Simulation summary

Compound, Symmetry, Case, Method, Remark, Surface energy σ [J/m²]
RhNiCuZn, F-43m, "(110) surface, 4.1 Å film", LDA, doubtful: it includes the strain energy of another functional's geometry, 2.03
rhombohedral PuSrO4, "R-3m, no. 166", "(11-20) facet, 7.8 Å film", GGA-PBEsol, -, 0.73
orthorhombic Mo5NbTi, "Fmm2, no. 42", "(010) facet, 11.2 Å film", r²SCAN, -, 2.71
orthorhombic Ag2H2F5, "Immm, no. 71", "(100) facet, 7.1 Å film", r²SCAN, -, 0.35